Q: What does r²SCAN+U give for the sodium cobalt oxide NaCo2O4 (P21/m)?
A: The density ρ is 4.52 g/cc and the energy above the lowest-energy combination of other phases is -4 meV atom⁻¹.

Task: estimate the r²SCAN+U result for LaCrSbO6 (P2/c).
Answer: density ρ 5.65 g/cc and energy above the lowest-energy combination of other phases 7 meV atom⁻¹

In the lab, MnF2 (P42/mnm) shows a density of 3.891 g/cm³ (298 K) and a cohesive energy of 294 kcal/mol, or 4.25 eV per atom (total bonding energy per mole of formula units).
Q: What does r²SCAN give for rutile manganese difluoride (P42/mnm)?
A: The density ρ is 3.96 g/cc, the energy above the lowest-energy combination of other phases is -248 meV atom⁻¹ and the cohesive energy (E_coh) is 4.55 eV per atom.

Task: estimate the r²SCAN+rVV10 result for the lithium lutetium telluride LiLuTe2 (P63mc).
Answer: density ρ 6.60 g/cc, energy above the lowest-energy combination of other phases -44 meV atom⁻¹ and cohesive energy (E_coh) 4.24 eV per atom

Q: What does r²SCAN give for the magnesium iron aluminum sulfide Mg2FeAl3S8 (Imm2)?
A: The density ρ is 2.81 g/cc, the energy above the lowest-energy combination of other phases is 59 meV atom⁻¹ and the cohesive energy (E_coh) is 4.24 eV per atom.

Task: estimate the r²SCAN result for NaN2 (P4/mmm).
Answer: density ρ 2.23 g/cc, cohesive energy (E_coh) 3.69 eV per atom and electronic density of states at the Fermi level N(EF) 0.461 per eV per atom

Q: What does r²SCAN give for the V-Al compound V3Al (Fm-3m)?
A: The density ρ is 5.25 g/cc, the energy above the lowest-energy combination of other phases is -99 meV atom⁻¹ and the cohesive energy (E_coh) is 4.68 eV per atom.

Q: What does r²SCAN give for the magnesium iron nickel boride Mg2FeNi5B2 (P4/mbm)?
A: The density ρ is 6.43 g/cc, the energy above the lowest-energy combination of other phases is 45 meV atom⁻¹, the cohesive energy (E_coh) is 4.63 eV per atom and the electronic density of states at the Fermi level N(EF) is 0.48 per eV per atom.

Q: What does r²SCAN give for the potassium gold arsenide K2AuAs (Cmcm)?
A: The density ρ is 4.93 g/cc, the energy above the lowest-energy combination of other phases is -56 meV atom⁻¹ and the cohesive energy (E_coh) is 2.62 eV per atom.

When Cs2MnF6 (Fm-3m) is measured, the density is 4.068 g/cm³ (K2PtCl6 type, X-ray density).
Q: What does r²SCAN+rVV10 give for Cs2MnF6 (cesium hexafluoromanganate(IV)) (Fm-3m)?
A: The density ρ is 4.22 g/cc, the energy above the lowest-energy combination of other phases is -57 meV atom⁻¹ and the cohesive energy (E_coh) is 4.21 eV per atom.

Task: estimate the r²SCAN result for the lithium magnesium platinum antimonide LiMgPtSb (F-43m).
Answer: density ρ 8.33 g/cc, cohesive energy (E_coh) 3.37 eV per atom and electronic density of states at the Fermi level N(EF) 0.13 per eV per atom

Q: What does r²SCAN+rVV10 give for the potassium hafnium manganese arsenide K4HfMn2As4 (I-42m)?
A: The density ρ is 4.05 g/cc, the energy above the lowest-energy combination of other phases is 50 meV atom⁻¹ and the cohesive energy (E_coh) is 3.39 eV per atom.

Task: estimate the r²SCAN result for the lithium palladium bromide Li6PdBr8 (Immm).
Answer: density ρ 3.88 g/cc, energy above the lowest-energy combination of other phases 49 meV atom⁻¹ and cohesive energy (E_coh) 3.05 eV per atom

Q: What does PBE give for ZrNiZn (P-62m)?
A: The density ρ is 7.57 g/cc, the energy above the lowest-energy combination of other phases is -52 meV atom⁻¹, the cohesive energy (E_coh) is 4.46 eV per atom and the electronic density of states at the Fermi level N(EF) is 0.71 per eV per atom.

Q: What does r²SCAN+U give for the cesium thallium manganese oxide CsTlMnO3 (P21/m)?
A: The density ρ is 5.43 g/cc and the energy above the lowest-energy combination of other phases is -13 meV atom⁻¹.

Q: What does r²SCAN give for the copper palladium fluoride Cu2PdF6 (P21/c)?
A: The density ρ is 5.25 g/cc, the energy above the lowest-energy combination of other phases is 22 meV atom⁻¹ and the cohesive energy (E_coh) is 3.58 eV per atom.